[r²SCAN] NaPbSn (No. 187): formation energy = -0.2 eV atom⁻¹
[r²SCAN+rVV10] NdPt2Ge2 (I4/mmm): formation energy = -0.9 eV atom⁻¹
[r²SCAN] Ti2Fe3Sn (No. 164), nonmagnetic calculation: formation energy = -0.1 eV atom⁻¹
[r²SCAN] Ca2MgNi3N3 (No. 131): formation energy = -0.7 eV atom⁻¹
[GGA-PBEsol] TiAl2B4 (No. 71): formation energy = -0.4 eV atom⁻¹
[GGA-PBE] RbMg2Sb2H (No. 156): formation energy = -0.3 eV atom⁻¹
[GGA-PBEsol] AuGa5 (No. 140): formation energy = -0.1 eV atom⁻¹
[rev-vdW-DF2] SrCu2O3 (No. 47): formation energy = -1.5 eV atom⁻¹
[r²SCAN] RbNaNb2S4 (P-3m1): formation energy = -1.4 eV atom⁻¹
[r²SCAN] CoNi4Ga6 (P4/mmm): formation energy = -0.3 eV atom⁻¹
[r²SCAN] HoScB4 (No. 55): formation energy = -0.6 eV atom⁻¹
[r²SCAN] NbCrP (No. 62): formation energy = -0.8 eV atom⁻¹
[optB88-vdW] Hg2NbMoSe4 (No. 25): formation energy = -0.6 eV atom⁻¹
[r²SCAN] TiWMoC3 (No. 160): formation energy = -0.4 eV atom⁻¹
[r²SCAN+rVV10] Ba3B2C4N4 (No. 12): formation energy = -0.5 eV atom⁻¹
[r²SCAN+rVV10] LiBa2Bi3 (No. 129): formation energy = -0.9 eV atom⁻¹